{"formula": "the reaction Al(CH3)3* → Al(CH3)2* + CH3* on Al/Ni-terminated NiAl(110) precovered with 1.2 dmap per nm²", "case": "1.64 nm² cell, dmap: 1-dimethylamino-2-propoxide", "xc": "rev-vdW-DF2", "remark": "counts from the reactant's rearranged layer; the top may be too high, as its layer is in a higher form than the reactant's; the search may have missed a lower arrangement of the layer", "r(Al···C) of the scissile bond in the transition structure [Å]": 3.10, "magnitude of the TS imaginary frequency with the slab atoms held fixed [cm-1]": 49, "Q_ads^TS (Bader, net) [e]": 0.00, "zero-point vibrational energy correction to the forward reaction barrier [eV]": -0.02}
{"formula": "the reaction Al(CH3)* → Al* + CH3* on Al/Rh-terminated RhAl(110) precovered with 15.8 Al per nm²", "case": "1.01 nm² cell", "xc": "rev-vdW-DF2", "r(Al···C) of the scissile bond in the transition structure [Å]": 2.15, "magnitude of the TS imaginary frequency with the slab atoms held fixed [cm-1]": 19, "zero-point vibrational energy correction to the forward reaction barrier [eV]": -0.03}